[r2SCAN+rVV10] α-cristobalite SiO2(101) with 4.9 single silanols per nm², etch step (*O)3Si(CH3) + HCl(g) → (*O)2SiCl(CH3) + *OH (HCl breaking the Si-O back bond), 1.63 nm² cell: barrier ZPE correction (referenced to the adsorbed initial state) = 0.06 eV, zero-point energy correction to the TS energy with respect to the isolated reactants = 0.12 eV, ZPE correction to the reactant adsorption energy = 0.05 eV, ΔE_ZPE for forming the product from the separated reactants = 0.11 eV
[rev-vdW-DF2] Al(CH₂CHCH₂)(N(CH₃)₂)* on mixed Al/Co-terminated CoAl(110): d(C–H) in the adsorbate = 1.17 Å, longest intra-adsorbate C-C bond length = 1.51 Å, d(Al–C) in the adsorbate = 2.00 Å, d(Al–N) in the adsorbate = 1.96 Å, d(C–N) in the adsorbate = 1.48 Å
[harmonic transition-state theory on r2SCAN+rVV10//rev-vdW-DF2] elementary step CH₃CH(CH₂)NCHCNC(CH₂)CH₃* → CH₃C(CH₂)NCCHN* + CH₃CHCH₂* on Ni-terminated δ-phase Ni₂Si(100) (b < a < c setting) (remark: the same calculation in rev-vdW-DF2 missed its lab check on barriers): base-10 logarithm of the forward reaction rate constant in s⁻¹ at 200 °C = 2.1, base-10 logarithm of the forward reaction rate constant in s⁻¹ at 300 °C = 4.2, base-10 logarithm of the forward reaction rate constant in s⁻¹ at 400 °C = 5.8, base-10 logarithm of the per-site reverse rate constant in s⁻¹ at 300 °C and unit coverages = -1.2
[TASK] a-Al₂O₃/a-InGa₃Zn₂O₈ interface with a nearby oxygen vacancy, 2.6 Å from interface 1 in a-InGa₃Zn₂O₈, coordinated by 1 Ga and 2 Zn (remark: one site in one model; the glass itself may hold the carrier; includes a wider rearrangement of the stack; not converged with the cell's size; a lower structure may be missing; the same calculation in HSE06 missed its lab check): ε(+2/0) − E_VBM, a-InGa₃Zn₂O₈ = 2.00 eV
[r2SCAN meta-GGA] amorphous form of InGaZnO₄, In atom (bonded to 6 O; 2.76 Å from the defect) at an O vacancy (charge 0; the missing O was bonded to 3 In and 1 Ga; nearest metals In at 1.5 Å, In at 2.1 Å, Ga at 2.5 Å, In at 2.8 Å and Ga at 3.5 Å) (remark: such values missed their lab check, which had only other elements; a learned potential made the glass): ¹¹⁵In C_Q = 237 MHz, electric-field-gradient (EFG) asymmetry η = 0.75
[ωB97X-D3(BJ)] gaseous WCl3(OH)⁻, quartet, anion of: trichloro(hydroxo)tungsten: largest chlorine–tungsten–oxygen bond angle = 137 °
[DFT-LDA] tetragonal (P42/nmc) HfO2 with La on 9.38% of the cation sites and P on 9.38% of the cation sites, stress-free, one quasi-random Hf26La3P3O64 cell (remark: not checked against measurements; the tetragonal cell is distorted, and is tetragonal only on average): shortest pseudocubic lattice parameter = 5.071 Å, length of the middle pseudocubic axis = 5.089 Å, length of the longest pseudocubic cell edge = 5.140 Å
[r2SCAN+rVV10] clean monoclinic HfO₂(1̄11) surface, ligand transfer O* + SOCl2 → O-SOCl* + Cl*, which hands Cl to a top Hf atom (originally bonded to 6 O), 1.31 nm² slab cell (remark: the ligand ends on another atom): Cl-Hf distance in the product between the atoms that were meant to bond = 3.22 Å, d_S-O (new bond, product) = 1.53 Å
[HSE06 (partly with r2SCAN force constants) + T-matrix and Boltzmann transport] BN (F-43m), Zn on B's site, charge +1, 2 unpaired electrons, no free-carrier scattering, 1e20 defects/cm³ (remark: the same calculation in r2SCAN missed its lab check on dopants that give free carriers; the defect's scattering is probably a little low; leaves out scattering by the defect's spin or reorientation; rough, as its spin state depends on the k-points): LTC at room temperature with the defect modelled solely by changes in interatomic force constants = 402 W m⁻¹ K⁻¹
[r2SCAN+rVV10] a-SiC:H with 42 at.% H (modeled as Si₄₀C₄₄H₆₀), reaction Si-C + HF → Si-F + H-C of one molecule with one Si-C bond, one site picked for a low TS, d(Si–C) = 1.9 Å, CN(attacked Si) = 4 C, CN(leaving C) = 4 Si, ∠Si–C–Si = 84°, 104°, 136° to the bond (remark: barely checked against measurements; the glass is a bond-switching model; probably about 0.2 eV too low, to judge by coupled cluster on molecules): energy of the transition state with respect to the separated reactants (free molecule and glass) = 0.54 eV, activation energy relative to the molecule's lowest-energy state next to the bond = 1.04 eV
[RPBE on rescaled r2SCAN geometries] RhSi (Pnma), interstitial N, most stable site, N next to 3 Si and 1 Rh, N taken from N2 gas (remark: not checked against measurements): solution energy E_sol excluding zero-point energy = 2.36 eV, dissolution energy with r2SCAN zero-point correction = 2.40 eV
[ωB97M-V//ωB97X-D3(BJ)] Pt(CH₂CHCH₂)₂ + HI → PtH(CH₂CHCH₂)₂I (gas phase, oxidative addition): Eckart κ(T) for the highest transition state at T = 100 °C = 1, Eckart κ(T) for the highest transition state at T = 200 °C = 1, Eckart κ(T) for the highest transition state at T = 300 °C = 1, Eckart κ(T) for the highest transition state at T = 400 °C = 1
[GGA-PBEsol] symmetric Σ13 (320) [001] tilt boundary in BCC molybdenum (remark: the same calculation in r2SCAN missed its lab check): grain boundary formation energy = 1.874 J/m2
[HSE06 hybrid DFT] an adatom of Ru on free-standing monolayer 2H-WSe2: q at EF = E_VBM + Eg/2 = 0.00 e, stable charge state, max. = 1 e, most negative stable charge state = -1 e
[r2SCAN with half a core hole] amorphous 5:1:6 indium-gallium-zinc oxide, O atom (neighbours Zn at 1.87 Å (which has 4 O), In at 2.03 Å (5 O), In at 2.14 Å (6 O); 2.9 Å from the defect) at an O vacancy (charge +2; the missing O was bonded to 2 In and 1 Ga; nearest metals In at 2.2 Å, Ga at 2.5 Å, Zn at 3.2 Å, Zn at 3.3 Å and In at 3.3 Å), broadening of 1 eV, energy axis shifted so the ZnO peak matches experiment (remark: not checked against measurements; a learned potential made the glass; includes a lasting rearrangement of the glass): O K-edge absorption cross section at the 1st of 3 peaks = 0.98 Mb, O K-edge absorption cross section at the 2nd of 3 peaks = 0.83 Mb, absolute height of the 3rd of 3 oxygen K-edge absorption peaks = 0.57 Mb
[GGA-PBEsol] Cs₂Cu₅Se₄ (Cmcm), r2SCAN cell and atomic positions, with b > c > a: specific Sharvin conductance, (001) plane = 0.0649 ×10¹⁵ S/m², specific Sharvin conductance, (100) plane = 0.272 ×10¹⁵ S/m², specific Sharvin conductance, (010) plane = 0.0342 ×10¹⁵ S/m², specific Sharvin conductance, (110) plane = 0.267 ×10¹⁵ S/m², specific Sharvin conductance, (101) plane = 0.263 ×10¹⁵ S/m², specific Sharvin conductance, (011) plane = 0.0587 ×10¹⁵ S/m²
[r2SCAN+rVV10] hydroxylated α-Al₂O₃(0001) (15.3 nm⁻² bridging OH) with 5.1 nm⁻² of the OH exchanged for F, 1.37 nm² slab cell (remark: from a provisional projection): mean F-Al ICOHP for added F bonded to 2 Al = -4.92 eV, mean fluorine–aluminum bond order (ICOBI) for added fluorine bound to 2 Al = 0.34
[PBE0-D3(BJ)//ωB97X-D3(BJ)] unimolecular decomposition of COBr₂(g) to COBr(g) and Br(g) (remark: not checked against measurements): BDE(0 K) = 2.50 eV
[HSE06 hybrid DFT] elemental silicon (Si), lithium–vacancy complex (Liᵢ–V_Si), charge +1, spin 1, about Cs symmetry, nucleus: Si with 3 Si at 2.32 to 2.36 Å and 1 Li at 2.54 Å, 4.26 Å from the atom with the most spin (remark: the isotropic part lacks core polarization): ²⁹Si isotropic hyperfine coupling constant = -51.7 MHz, anisotropic ²⁹Si hyperfine constant b (A∥ = a + 2b) = -22.7 MHz
[CCSD(T)//ωB97X-D3(BJ)] the gas-phase dissociation GeMe(OH)2 → GeMe(OH) + OH (remark: not checked against measurements): BDE(0 K) = 2.75 eV
[r2SCAN+rVV10] substrate-free film of 6 cation layers cut parallel to (101̄0) from a wurtzite-type GaN crystal (P63mc), 2×1 supercell, 2 H₂O adsorbed on each surface per 33 Å² cell (remark: the same calculation in HSE06 missed its lab check; sensitive to the arrangement of H; the k-mesh can miss a band edge): bulk-referenced ionization potential (average of the two surfaces) = 6.43 eV
[PBEsol on rescaled r2SCAN geometries] NiAl (Pm-3m), free-standing 4.05 nm thick (110) film, 20 atomic layers, 300 K, current along [1-10] (remark: not checked against measurements): G_ball/W = 46.9 G₀/nm, ballistic electrical conductance divided by cross-section area = 0.898 ×10¹⁵ S/m², specific ballistic conductance (G/A) divided by its bulk value = 0.871, bulk-normalized conductivity (CRTA, same τ as bulk) = 0.787
[HSE06 + Boltzmann transport with a constant relaxation time] FeSi-type PtAl, cell and coordinates from the r²SCAN meta-GGA (remark: the same calculation in r2SCAN missed its lab check on Hall coefficients for a constant mean free path): weak-field ordinary Hall coefficient at 295 K = 3.96 ×10⁻¹⁰ m³/C
[PBEsol on r2SCAN+rVV10 geometries] a shorted capacitor of polar (Pca21) Hf0.5Zr0.5O2 (001) between Ti-ended TiN(111) electrodes, 8 cation planes thick, ordered alloy, rock-salt TiN strained to fit the film, abrupt single-domain model, polarization counted from cubic fluorite, with 1/2 F added for each outermost cation at its top interface, polarized toward the top interface (remark: not checked against measurements; sensitive to spin): electric field across the film thickness (negative when opposing the polarisation) = -0.8 MV/cm